Simulation summary

| Compound | Symmetry | Functional | Result |
|---|---|---|---|
| Zr₃TiNb₃N₈ | R3̄m | DFT-r2SCAN | Vzz at the Zr nucleus 1.44 ×10²¹ V/m²; ηQ(Zr) 0.83; abs(CQ) for Zr 6.14 MHz; highest nuclear quadrupole resonance frequency of zirconium 1.67 MHz; Vzz at the Ti nucleus -0.67 ×10²¹ V/m²; ηQ(Ti) 0.00 |
| Ba₂CaPt₂ | Immm | DFT-r2SCAN | Vzz at the Ba nucleus -3.72 ×10²¹ V/m²; ηQ(Ba) 0.68; abs(CQ) for Ba 21.2 MHz; highest nuclear quadrupole resonance frequency of barium 11.4 MHz; Vzz at the Ca nucleus 6.23 ×10²¹ V/m²; ηQ(Ca) 0.23 |
| Y4AgZn3 | P4/mmm | DFT-r2SCAN | Vzz at the Ag nucleus -1.60 ×10²¹ V/m²; ηQ(Ag) 0.00 |
| PdGa₂Al | Cmcm | DFT-r2SCAN | Vzz at the Pd nucleus 4.18 ×10²¹ V/m²; ηQ(Pd) 0.03; abs(CQ) for Pd 66.8 MHz; highest nuclear quadrupole resonance frequency of palladium 20.0 MHz; Vzz at the Ga nucleus 1.55 ×10²¹ V/m²; ηQ(Ga) 0.52 |
| Sc2Pd4GaAl | P-3m1 | DFT-r2SCAN | Vzz at the Sc nucleus -2.37 ×10²¹ V/m²; ηQ(Sc) 0.00; abs(CQ) for Sc 12.6 MHz; highest nuclear quadrupole resonance frequency of scandium 2.70 MHz; Vzz at the Ga nucleus 9.76 ×10²¹ V/m²; ηQ(Ga) 0.00 |
| ThHg₃ | P6₃/mmc | DFT-r2SCAN | Vzz at the Th nucleus 8.86 ×10²¹ V/m²; ηQ(Th) 0.00; abs(CQ) for Th 666 MHz; highest nuclear quadrupole resonance frequency of thorium 200 MHz |
| Cs₂Th₂S₅ | Cmce | r2SCAN+rVV10 | Vzz at the Cs nucleus -10.8 ×10²¹ V/m²; ηQ(Cs) 0.48; abs(CQ) for Cs 0.899 MHz; highest nuclear quadrupole resonance frequency of cesium 0.188 MHz; Vzz at the Th nucleus -9.29 ×10²¹ V/m²; ηQ(Th) 0.26 |
| Pa₂MoSi₂ | P4/mbm | DFT-r2SCAN | Vzz at the Mo nucleus 13.3 ×10²¹ V/m²; ηQ(Mo) 0.00; abs(CQ) for Mo 7.08 MHz; highest nuclear quadrupole resonance frequency of molybdenum 2.13 MHz; Vzz at the Si nucleus 2.02 ×10²¹ V/m²; ηQ(Si) 0.39 |
| La₃Cr₂N₆ | I4/mmm | DFT-r2SCAN | Vzz at the Cr nucleus 2.20 ×10²¹ V/m²; ηQ(Cr) 0.00; abs(CQ) for Cr 8.00 MHz; highest nuclear quadrupole resonance frequency of chromium 4.00 MHz |
| Li₂EuHfF₈ | I4̄ | DFT-r2SCAN | Vzz at the Eu nucleus -7.26 ×10²¹ V/m²; ηQ(Eu) 0.00; abs(CQ) for Eu 159 MHz; highest nuclear quadrupole resonance frequency of europium 47.6 MHz; Vzz at the Hf nucleus -0.89 ×10²¹ V/m²; ηQ(Hf) 0.00 |
| Zr₃Co₂CuAl₃ | P6̄2m | DFT-r2SCAN | Vzz at the Zr nucleus 6.16 ×10²¹ V/m²; ηQ(Zr) 0.32; abs(CQ) for Zr 26.2 MHz; highest nuclear quadrupole resonance frequency of zirconium 7.71 MHz; Vzz at the Co nucleus 8.48 ×10²¹ V/m²; ηQ(Co) 0.00 |
| ScPd₈Sn₂ | Immm | DFT-r2SCAN | Vzz at the Sc nucleus -0.20 ×10²¹ V/m²; ηQ(Sc) 0.95; abs(CQ) for Sc 1.09 MHz; highest nuclear quadrupole resonance frequency of scandium 0.210 MHz; Vzz at the Sn nucleus 4.30 ×10²¹ V/m²; ηQ(Sn) 0.99 |